Computed values

We ran r2SCAN+rVV10 on the reaction HfCl4 → HfCl3* + Cl* at a full inhibitor layer of benzotriazole (bound by benzotriazole → C6H5N3*; 1.9 per nm²) on clean (0001) surface of ruthenium (slab cell with a surface area of 1.57 nm²) (remark: not checked against measurements) and found that its energy of the transition state with respect to the separated reactants is -2.33 eV, its activation barrier from the adsorbed state is 0.28 eV, its change in transition-state energy due to the inhibitor (inhibited − uninhibited, most favorable site on each) is 0.49 eV and its ΔE_r for forming the adsorbed products from the non-interacting reactants is -2.43 eV.